DFT-LDA predicts that zinc substituting for magnesium in Fe<sub>4</sub>TiMg (#216) (1 in 4) (remark: doubtful: it includes the strain energy of another functional's geometry) has a substitution energy of -0.2 eV.
vdW-DF gives the InAu<sub>3</sub>Sb<sub>2</sub>(110) surface (#139) (5.6 Å film) a density of states within about 0.2 eV of the Fermi level of 0.577 states/eV per atom.